Simulation summary

compound  space group  system  theory  remark  result
Cl substituting for Mo at the tetragonal MoSi2(110)/Ti-terminated TiN(111) coincidence interface  -  solute replacing Mo, d = 0.4 Å from the interface plane, solute density 1/0.71 nm⁻², coincidence cell 4:9, twist 0.1°, ε(TiN) = 0.9%, 0.6%  DFT-r2SCAN  not checked against measurements; an idealized interface, with no sites tried inside the TiN; the solute relaxes over 1 Å off that site  E_seg vs. substitutional solute in bulk MoSi2 (E_seg < 0: segregation favored) -1.96 eV
gaseous Mo(NtBu)2(NH2)  -  name: amidobis(tert-butylimido)molybdenum  ωB97M-V without VV10//ωB97X-D3(BJ)  -  permanent electric dipole moment 0.80 D
amorphous In-Ga-Zn oxide (In:Ga:Zn = 2:1:1)  -  In atom (bonded to 6 O; 3.40 Å from the defect) at interstitial H (charge -1; as a hydroxyl; nearest metals Zn at 2.4 Å, Zn at 2.5 Å, In at 2.6 Å, In at 2.8 Å and In at 3.0 Å)  DFT-r2SCAN  not checked against measurements; a learned potential made the glass; metals trap two of the electrons, and in HSE06 such forms are almost never as stable as charge +1; without the cell's charged background, about 0.2 eV higher per unit of positive charge; with the core hole its sign may differ  initial-state chemical shift of the In 1s binding energy from its mean in the defect-free film -0.03 eV; In 1s BE shift (initial state only, same atom, defective minus pristine) 0.06 eV
gas-phase dissociative electron attachment e⁻ + HfMeF3 → HfMeF2 + F⁻  -  -  B2GP-PLYP-D3(BJ)//ωB97X-D3(BJ)  not checked against measurements  thermodynamic energy threshold E_thr at 0 K 3.77 eV
InGaZnO4 quenched into the amorphous state at 270 K ps⁻¹  -  In atom (bonded to 4 O; to 5 O without the defect; 3.97 Å from the defect) at an O vacancy holding two H (charge +2; as one H on metal and a hydroxyl; the missing O was bonded to 2 Ga and 1 Zn; nearest metals Ga at 1.8 Å, Zn at 1.9 Å, Ga at 2.4 Å, In at 2.8 Å and Zn at 3.6 Å)  DFT-r2SCAN  not checked against measurements; a learned potential made the glass; includes a lasting rearrangement of the glass; without the cell's charged background, about 0.2 eV higher per unit of positive charge; with the core hole its sign may differ  initial-state chemical shift of the In 1s binding energy from its mean in the defect-free film 0.72 eV; In 1s BE shift (initial state only, same atom, defective minus pristine) 0.28 eV
amorphous Ga2O3 (a-Ga2O3)  -  Ga atom (neighbours O at 1.85, 1.87 and 1.87 Å; nearest metal Ga at 2.66 Å; 1.19 Å from the defect) with the most spin in its sphere at an O vacancy holding one H (charge 0; as H on metal; the missing O was bonded to 3 Ga; nearest metals Ga at 1.2 Å, Ga at 1.8 Å, Ga at 2.5 Å, Ga at 3.1 Å and Ga at 3.2 Å)  DFT-r2SCAN  a learned potential made the glass; this form is never the stable one in HSE06  Ns↑ − Ns↓ in the atom's PAW sphere 0.118 electrons; np↑ − np↓ within the atomic PAW sphere 0.125 electrons; d spin density integrated over the atom's PAW sphere 0.009 electrons
gaseous SiH(NHtBu)  -  name: (tert-butylamido)hydridosilicon  ωB97M-V//ωB97X-D3(BJ)  more diffuse functions might bind the anion more; the ion is at best metastable  Si 3p AO contribution to the excess-electron MO (optimized anion) 83 %; N 2p AO contribution to the excess-electron MO (optimized anion) 9 %; fraction of the relaxed anion's excess-electron orbital outside the occupied free-atom shells 6 %; r_rms of the extra electron's orbital in the relaxed anion 2.4 Å
gas-phase oxidative addition Ru(acac)2(CO) + SiH4 → RuH(SiH3)(acac)2(CO)  -  acac: acetylacetonate  PW6B95-D3(BJ)//ωB97X-D3(BJ)  the same calculation in ωB97M-V missed its lab check on transition metals' reaction enthalpies; a species has a lower, rearranged form  ΔrH(298 K) 5.1 kJ mol⁻¹
twin boundary on the (31-42) plane of hcp Os  -  -  DFT-r2SCAN  -  shortest Os–Os interatomic distance 2.41 Å
Al3Sc  Pm-3m  S trapped at a vacancy of Sc, S next to 4 Al and 1 Sc, including the vacancy's formation, S taken from H2S with release of H2, removed Sc referred to the pure element  PBEsol on rescaled r2SCAN geometries  not checked against measurements  E_sol (no ZPE) 2.72 eV; solution energy with zero-point vibrational energy (ZPVE) evaluated at the r2SCAN level 2.63 eV
Al(CH3) adsorbed on Al-terminated θ-CuAl2(001)  -  supercell area of 1.46 nm²  optB88-vdW//rev-vdW-DF2  not checked against measurements  E_f per adsorbate at 0.7 nm⁻² (average, referenced to Al(s), CH4(g) and H2(g)) 0.35 eV; E_f per adsorbate at 9.6 nm⁻² (average, referenced to Al(s), CH4(g) and H2(g)) 0.36 eV
O at the (10-12)[1-210] symmetric tilt grain boundary in hcp Ru  -  interstitial, 1.46 solute atoms per nm²  LAK + Landauer transport  the same calculation in r2SCAN missed its lab check on pure metals' clean boundaries; may not be converged  increase in resistance-area product over the clean boundary 0.013 fΩ m²; area-specific resistance 0.562 fΩ m²; mean probability of electron backscattering at the interface 49.6 %; specific Landauer conductance (per unit area) 0.8811 ×10¹⁵ S/m²